First-principles data

HfZrO4 (Cmmm), Fe on Hf's site by HSE06 (remark: this method missed its lab check on levels) → emission FWHM at 300 K for hole capture in charge state -2 0.69 eV
cubic Sc2O3 (Ia-3), Cu on Sc's site, on the 8a site with 6 O neighbours at a mean 2.12 Å by DD-RSH-CAM (remark: this method missed its lab check on levels) → FWHM at 300 K of the luminescence from electron capture by a centre of charge 0 0.81 eV
cubic AlAs, point defect Si_{i} by DD-RSH-CAM (remark: a lower state may be missing; a charge may not be stable; this method missed its lab check on levels) → emission FWHM at 300 K for hole capture in charge state +1 0.34 eV
c-BN, point defect Y_{B} by HSE06 (remark: not converged with the cell's size) → FWHM at 300 K of the luminescence from electron capture by a centre of charge +1 0.61 eV
rutile TiO2, point defect Cu_{i} by HSE06 (remark: a lower state may be missing; this method missed its lab check on levels) → FWHM at 300 K of the luminescence from electron capture by a centre of charge +3 0.66 eV
wurtzite CdS (P63mc), point defect Sn_{Cd} by DD-RSH-CAM (remark: a charge may not be stable) → emission FWHM at 300 K for hole capture in charge state +1 0.47 eV
2H-MoS2 (P63/mmc), Pt on Mo's site by HSE06 → FWHM at 300 K of the luminescence from electron capture by a centre of charge 0 0.22 eV
cristobalite-like GeSe2 (I-42d), point defect Ta_{Ge} by HSE06 (remark: this method missed its lab check on levels) → FWHM at 300 K of the luminescence from electron capture by a centre of charge +1 0.23 eV
4H-SiC (P63mc), Sr on C's site, on the 2a site with 4 Si neighbours at a mean 1.89 Å by DD-RSH-CAM (remark: a lower state may be missing) → FWHM at 300 K of the luminescence from electron capture by a centre of charge +3 0.33 eV
wurtzite ZnO (P63mc), interstitial Ru by DD-RSH-CAM (remark: a lower state may be missing; this method missed its lab check on levels) → FWHM at 300 K of the luminescence from electron capture by a centre of charge +3 0.63 eV
zinc-blende BAs, point defect Mo_{i} by HSE06 (remark: a lower state may be missing; this method missed its lab check on levels) → FWHM at 300 K of the luminescence from electron capture by a centre of charge +1 0.18 eV
ferroelectric LiTaO3, point defect F_{O} by HSE06 (remark: this method missed its lab check on levels) → emission FWHM at 300 K for hole capture in charge state 0 0.66 eV
ZnInGaO4 (R3m), point defect K_{In} by DD-RSH-CAM → FWHM at 300 K of the luminescence from electron capture by a centre of charge -1 0.65 eV
rhombohedral LiNbO3 (R3c), point defect Cr_{Nb} by HSE06 (remark: a charge may not be stable; this method missed its lab check on levels) → FWHM at 300 K of the luminescence from electron capture by a centre of charge -1 0.85 eV
ZrO2 (P42/nmc), interstitial K by HSE06 (remark: a lower state may be missing; the carriers may be the host's own; this method missed its lab check on levels) → emission FWHM at 300 K for hole capture in charge state 0 0.46 eV
ordered Ga0.125Al0.875N (Cm), point defect Hf_{Al}, ordered alloy, Wyckoff position 4b, coordinated by 4 N at an average distance of 1.89 Å by DD-RSH-CAM (remark: a lower state may be missing; this method missed its lab check on levels) → emission FWHM at 300 K for hole capture in charge state 0 0.71 eV
YAl3N4 (Cm), point defect Co_{Al}, atomically ordered alloy, substitution at the 2a Wyckoff site, 4 neighbouring N atoms, average site–N distance 1.96 Å by DD-RSH-CAM (remark: this method missed its lab check on levels) → FWHM at 300 K of the luminescence from electron capture by a centre of charge 0 0.62 eV
ceria (CeO2), point defect Mo_{i} by HSE06 (remark: a lower state may be missing; a charge may not be stable; this method missed its lab check on levels) → emission FWHM at 300 K for hole capture in charge state +3 0.49 eV
ordered Sc0.125Al0.875N (Cm), point defect As_{N}, atomically ordered alloy, substitution at the 2a Wyckoff site, 4 neighbouring Al atoms, average site–Al distance 1.94 Å by DD-RSH-CAM → FWHM at 300 K of the luminescence from electron capture by a centre of charge +1 0.59 eV
baddeleyite-type HfO2, point defect Co_{Hf} by HSE06 (remark: this method missed its lab check on levels) → FWHM at 300 K of the luminescence from electron capture by a centre of charge -1 0.67 eV
tetragonal PbTiO3, point defect Zn_{Ti} by DD-RSH-CAM (remark: may be too deep; a charge may not be stable) → FWHM at 300 K of the luminescence from electron capture by a centre of charge -1 0.57 eV
beta-Ga2O3 (C2/m), B on Ga's site, on the 4i site with 4 O neighbours at a mean 1.85 Å by HSE06 → FWHM at 300 K of the luminescence from electron capture by a centre of charge +1 0.85 eV
rutile SnO2, point defect Sc_{Sn} by HSE06 (remark: a lower state may be missing; a charge may not be stable; not checked against measurements) → FWHM at 300 K of the luminescence from electron capture by a centre of charge 0 0.68 eV
HfSiO4 (I41/amd), point defect Ru_{i} by DD-RSH-CAM (remark: a lower state may be missing; this method missed its lab check on levels) → emission FWHM at 300 K for hole capture in charge state +1 0.88 eV
alpha-quartz SiO2 (P3221), point defect Ga_{Si} by HSE06 (remark: a lower state may be missing; not checked against measurements) → FWHM at 300 K of the luminescence from electron capture by a centre of charge 0 0.88 eV
C (Fd-3m), point defect Ar_{i} by DD-RSH-CAM (remark: the carriers may be the host's own; a lower state may be missing; this method missed its lab check on levels) → FWHM at 300 K of the luminescence from electron capture by a centre of charge +1 0.35 eV
α-Si3N4, point defect Al_{Si}, Wyckoff position 6c, coordinated by 4 N at an average distance of 1.73 Å by HSE06 (remark: not checked against measurements) → FWHM at 300 K of the luminescence from electron capture by a centre of charge 0 0.67 eV
α-Al2O3 (R-3c), Hf on Al's site by DD-RSH-CAM (remark: this method missed its lab check on levels) → emission FWHM at 300 K for hole capture in charge state 0 0.80 eV
ordered In0.125Al0.875N (Cm), point defect Fe_{In}, chemically ordered alloy by DD-RSH-CAM (remark: this method missed its lab check on levels) → emission FWHM at 300 K for hole capture in charge state -1 0.64 eV
bixbyite Dy2O3, point defect Al_{i} by DD-RSH-CAM (remark: a lower state may be missing; this method missed its lab check on levels) → emission FWHM at 300 K for hole capture in charge state +2 0.63 eV
periclase (MgO), point defect Pt_{Mg} by HSE06 → emission FWHM at 300 K for hole capture in charge state 0 0.79 eV
B-Ta2O5 (C2/c), point defect H_{i} by HSE06 (remark: a lower state may be missing; a charge may not be stable; not checked against measurements) → emission FWHM at 300 K for hole capture in charge state 0 0.63 eV